Simulation summary

[HSE06] Mg2Ge3ZnO6 (No. 6), constrained to the Mg2Sn3ZnO6 lattice: calculated lowest direct bandgap = 2.248 eV, 50th-percentile optical transition energy = 6.729 eV
[RS-DDH] BaGe7P12 (R-3): calculated lowest direct bandgap = 1.600 eV
[LDA] CdNaAsO4 (No. 82), constrained to the NaZnAsO4 lattice: calculated lowest direct bandgap = 2.667 eV
[HSE06] PbCa4SeI2 (No. 10): calculated lowest direct bandgap = 0.458 eV